DFT results

We ran SCAN on Ca₆ZrO₈ (space group Fm-3m, #225) and found that its me* is 0.73 m_0.
When Tl₂AsBi (space group I-42d, #122) is calculated with optB88-vdW, the electronic DOS in a window of about ±0.2 eV centered on the Fermi energy is 0.192 states/eV per atom.
When TaNb₂Bi₃ (space group I4₁md, #109) is calculated with MACE-MPA-0 (machine-learned potential), the volume per atom is 23 Å3/atom.
We ran rev-vdW-DF2 on HfZrAg10 (space group I4/mmm) and found that its electronic DOS in a window of about ±0.4 eV centered on the Fermi energy is 0.516 states/eV per atom.
We ran DFT (PBEsol) on Hf3TiPd2 (space group P4mm) (-2.4% biaxial strain in the (001) plane) (remark: without LO-TO splitting) and found that its highest optical phonon frequency at Γ is 261 cm⁻¹.
We ran r2SCAN meta-GGA on GaAl₂PAs₂ (space group I-4m2, #119) (+2.4% biaxial strain in the (001) plane) and found that its volume per atom is 23 Å3/atom.
We ran PET-MAD-S 1.6 (machine-learned potential) on SnGe₅S₂Te₄ (space group Cm, #8) (-2% uniaxial strain along [100]) (remark: doubtful: the cells may differ in a second way, such as a distortion that only some of them made, so their differences needn't come from the stated change; without LO-TO splitting) and found that its highest optical phonon frequency at Γ is 253 cm⁻¹.
When In₂AlGaP₂Sb₂ (space group Pm, #6) is calculated with B3LYP, the volume per atom is 28 Å3/atom.
We ran PET-OMat-S (machine-learned potential) on Ta3Nb4 (space group I4/mmm) and found that its elastic constant C44 is 5.88 GPa, its VRH Poisson's ratio is 0.461, its aggregate compressional wave velocity VP is 4.049 km/s, its transverse wave speed cT in a polycrystalline solid is 1.095 km/s and its Debye temperature from elastic constants is 141.2 K.
When AlGeSb (space group R-3m, #166) is calculated with DFT-LDA, the electronic DOS in a window of about ±0.2 eV centered on the Fermi energy is 0.113 states/eV per atom.
When Sc3In2Al2N7 (space group R-3m) (+2% biaxial strain in the (0001) plane, other dimensions held) is calculated with DFT (PBEsol), the lowest zone-center optical phonon frequency (negative if imaginary) is 69.72 cm⁻¹.
We ran r2SCAN meta-GGA on LaAg₂Al₃ (space group P6/mmm, #191) and found that its volume per atom is 20 Å3/atom.
We ran AM05 on ScInN₂ (space group P3m1, #156) (-3% uniaxial strain along [1-100]) and found that its energy difference ΔE with respect to the unstrained lattice is 5.797 meV atom⁻¹ and its longitudinal stress in uniaxial tension (+) or compression (−) is -3.992 GPa.
We ran optB88-vdW on LaIrGe₂Si (space group I4mm, #107) and found that its calculated band-gap energy is 0.0 eV.
When Ca2AgAu5Ga4 (space group Immm) is calculated with r2SCAN+SOC, the formation energy is -0.5 eV per atom.
We ran GAM on BaSr₅SO₃Te₂ (space group Cm, #8) and found that its volume per atom is 28 Å3/atom.
We ran PET-OMat-S (machine-learned potential) on Ti₆HfAl (space group P-6m2, #187) and found that its volume per atom is 18 Å3/atom.
We ran r2SCAN meta-GGA on MgYPdGa (space group F-43m, #216) (remark: without LO-TO splitting) and found that its highest optical phonon frequency at Γ is 225 cm⁻¹.
When InB₄PSb₄ (space group I-4, #82) is calculated with EV93, the relative permittivity εr (electronic contribution, averaged over directions) is 14.43 and the long-wavelength refractive index n∞ averaged over polarisation directions is 3.799.
We ran r2SCAN+D3(BJ) on 1T-PtS2 (space group P-3m1) and found that its calculated band-gap energy is 0.8 eV. When it is measured, the band gap is 0.95 eV (layer-type structure).
When Au₂ZnSiS₄ (space group I-4, #82) is calculated with r2SCAN meta-GGA, the me* is 0.16 m_0.
When cubic lanthanum ferrite (space group Pm-3m, #221) is calculated with r2SCAN meta-GGA (remark: doubtful), the lowest zone-center optical phonon frequency (negative if imaginary) is 73.45 cm⁻¹.
When tetragonal potassium niobate (-2% uniaxial strain along [001]) is calculated with SevenNet-l3i5 (machine-learned potential), the lowest zone-center optical phonon frequency (negative if imaginary) is -159.2 cm⁻¹.
When Mg2STe (space group P3m1) (+2.25% biaxial strain in the (0001) plane, other dimensions held) is calculated with CAM-B3LYP (remark: without LO-TO splitting), the highest optical phonon frequency at Γ is 331 cm⁻¹.